DFT results

Ba0.5Pb0.5SnO3/SrZrO3 on Ba0.5Pb0.5SnO3(001) / a dielectric-dependent hybrid + SOC / VBO (first layer relative to the second layer) 0.371 eV / theoretical band gap of the first layer 3.025 eV / theoretical band gap of the second layer 5.927 eV
junction between Y0.5Bi0.5Ga0.25Lu0.75O3 and AgTa0.25Nb0.75O3, pseudomorphic on Y0.5Bi0.5Ga0.25Lu0.75O3(001) / a dielectric-dependent hybrid + SOC / VBO (first layer relative to the second layer) 0.087 eV / theoretical band gap of the first layer 4.069 eV / theoretical band gap of the second layer 2.321 eV
junction between MgZnO (31.25% Mg) and Mg0.375Cd0.125Zn0.5O, pseudomorphic on Mg0.0625Zn0.9375O(0001) / HSE06 + SOC (remark: this method failed a lab check: barrier for holes) / VBO (first layer relative to the second layer) 0.077 eV
junction between HgMgTe (6.25% Hg) and InSb, pseudomorphic on InSb(110) / HSE06 + SOC / VBO (first layer relative to the second layer) -1.352 eV / theoretical band gap of the first layer 2.652 eV / theoretical band gap of the second layer 0.077 eV